Relaxed structures from a DFT study of Ru(Me-amd)2(CO)2 adsorbed on Al-terminated RuAl(100) precovered with 22.3 Ru per nm²

They can include metastable forms and reference structures, such as a clean host or a free molecule. Learned potentials proposed many of the starting structures, and made any amorphous part.

A slab (Al72C10H18N4O2Ru91, net moment 2.1 μB), relaxed in rev-vdW-DF2 with the first 72 atoms held:
197
Lattice="12.6974 0 0 0 12.6974 0 0 0 30" pbc="T T F"
Al 0 0 6
Al 4.233 0 6
Al 8.465 0 6
Al 2.116 2.116 6
Al 6.349 2.116 6
Al 10.581 2.116 6
Al 0 4.233 6
Al 4.233 4.233 6
Al 8.465 4.233 6
Al 2.116 6.349 6
Al 6.349 6.349 6
Al 10.581 6.349 6
Al 0 8.465 6
Al 4.233 8.465 6
Al 8.465 8.465 6
Al 2.116 10.581 6
Al 6.349 10.581 6
Al 10.581 10.581 6
Ru 2.116 0 7.496
Ru 6.349 0 7.496
Ru 10.581 0 7.496
Ru 0 2.116 7.496
Ru 4.233 2.116 7.496
Ru 8.465 2.116 7.496
Ru 2.116 4.233 7.496
Ru 6.349 4.233 7.496
Ru 10.581 4.233 7.496
Ru 0 6.349 7.496
Ru 4.233 6.349 7.496
Ru 8.465 6.349 7.496
Ru 2.116 8.465 7.496
Ru 6.349 8.465 7.496
Ru 10.581 8.465 7.496
Ru 0 10.581 7.496
Ru 4.233 10.581 7.496
Ru 8.465 10.581 7.496
Al 0 0 8.993
Al 4.233 0 8.993
Al 8.465 0 8.993
Al 2.116 2.116 8.993
Al 6.349 2.116 8.993
Al 10.581 2.116 8.993
Al 0 4.233 8.993
Al 4.233 4.233 8.993
Al 8.465 4.233 8.993
Al 2.116 6.349 8.993
Al 6.349 6.349 8.993
Al 10.581 6.349 8.993
Al 0 8.465 8.993
Al 4.233 8.465 8.993
Al 8.465 8.465 8.993
Al 2.116 10.581 8.993
Al 6.349 10.581 8.993
Al 10.581 10.581 8.993
Ru 2.116 0 10.489
Ru 6.349 0 10.489
Ru 10.581 0 10.489
Ru 0 2.116 10.489
Ru 4.233 2.116 10.489
Ru 8.465 2.116 10.489
Ru 2.116 4.233 10.489
Ru 6.349 4.233 10.489
Ru 10.581 4.233 10.489
Ru 0 6.349 10.489
Ru 4.233 6.349 10.489
Ru 8.465 6.349 10.489
Ru 2.116 8.465 10.489
Ru 6.349 8.465 10.489
Ru 10.581 8.465 10.489
Ru 0 10.581 10.489
Ru 4.233 10.581 10.489
Ru 8.465 10.581 10.489
Al 4.212 0.013 11.948
Al 6.376 2.145 11.941
Al 0.015 4.201 11.945
Al 2.118 2.114 11.954
Al 10.608 2.074 11.961
Al 8.473 4.235 11.957
Al 4.256 4.279 11.953
Al 10.558 6.326 11.953
Al 2.138 6.37 11.951
Al 6.35 6.374 11.98
Al 8.434 8.444 11.976
Al 4.227 8.484 11.976
Al 12.68 8.477 11.96
Al 2.087 10.597 11.976
Al 6.329 10.566 11.961
Al 10.575 10.564 11.975
Al 8.488 12.68 11.954
Al 12.695 12.68 11.984
Ru 6.347 0.033 13.406
Ru 4.271 2.183 13.423
Ru 2.161 4.257 13.45
Ru 12.691 6.319 13.409
Ru 2.105 0.016 13.521
Ru 0.032 2.079 13.512
Ru 8.515 2.099 13.457
Ru 10.602 4.161 13.457
Ru 6.385 4.28 13.487
Ru 8.453 6.325 13.537
Ru 4.252 6.406 13.528
Ru 10.528 8.407 13.488
Ru 2.081 8.502 13.495
Ru 8.434 10.542 13.479
Ru 4.18 10.627 13.492
Ru 12.66 10.566 13.547
Ru 10.597 12.644 13.538
Ru 6.317 8.473 13.552
Al 4.255 0.131 14.816
Al 2.227 2.184 14.842
Al 6.395 2.164 14.811
Al 0.036 4.215 14.81
Al 10.612 6.218 14.831
Al 2.08 6.378 14.808
Al 12.621 8.372 14.829
Al 6.282 10.663 14.819
Al 8.44 12.669 14.819
Al 10.651 2.039 14.941
Al 8.53 4.163 14.891
Al 4.324 4.307 14.9
Al 4.135 8.58 14.923
Al 10.476 10.445 14.912
Al 6.367 6.375 15.007
Al 8.419 8.429 14.97
Al 2.065 10.621 14.968
Al 0.01 12.664 14.991
Ru 6.345 0.096 16.396
Ru 2.188 4.346 16.417
Ru 8.501 2.038 16.459
Ru 0.282 2.276 16.549
Ru 4.418 2.283 16.526
Ru 0.003 6.186 16.515
Ru 1.829 8.324 16.549
Ru 8.184 10.686 16.538
Ru 2.358 0.319 16.597
Ru 6.538 4.09 16.608
Ru 10.789 4.137 16.618
Ru 4.052 6.555 16.556
Ru 10.653 8.066 16.574
Ru 6.091 8.82 16.621
Ru 12.407 10.233 16.62
Ru 4.291 10.958 16.562
Ru 10.353 12.399 16.58
Ru 8.724 6.015 16.663
Ru 6.395 6.466 17.536
Ru 8.325 8.313 17.544
Ru 1.968 10.688 17.527
Ru 0.025 12.618 17.506
Ru 10.769 1.873 17.691
Ru 3.905 8.803 17.804
Ru 10.25 10.198 17.883
Ru 4.192 4.443 17.976
Ru 8.279 0.022 18.051
Ru 4.435 0.299 18.109
Ru 2.339 2.424 18.076
Ru 8.701 3.961 18.139
Ru 2.015 6.317 18.064
Ru 6.618 2.004 18.219
Ru 0.362 4.225 18.201
Ru 10.775 6.091 18.194
Ru 12.578 8.114 18.169
Ru 6.225 11.057 18.205
N 7.277 0.55 19.748
C 6.452 3.28 19.752
H 0.087 1.866 19.948
N 1.681 3.243 19.852
N 3.779 4.472 19.983
C 6.201 12.304 20.043
N 4.895 0.282 20.086
Ru 4.613 2.505 20.115
H 5.223 5.993 20.102
O 7.222 4.085 20.227
H 8.796 1.76 20.549
C 0.758 2.387 20.641
C 2.754 3.752 20.623
H 3.786 11.219 20.607
H 2.888 0.054 20.674
C 4.411 5.595 20.721
C 8.084 1.002 20.897
H 3.667 6.393 20.879
C 3.858 12.284 20.883
H 7.5 10.921 21.059
H 1.316 1.633 21.224
H 5.784 10.51 21.2
C 6.495 11.347 21.189
H 8.651 0.164 21.331
H 0.148 2.999 21.324
H 7.442 1.439 21.68
H 4.839 5.266 21.678
C 4.979 2.441 21.933
H 4.078 12.377 21.96
C 2.425 4.099 22.058
H 1.65 4.887 22.067
H 6.45 11.845 22.176
H 2.034 3.232 22.601
H 3.295 4.462 22.61
O 5.236 2.37 23.068
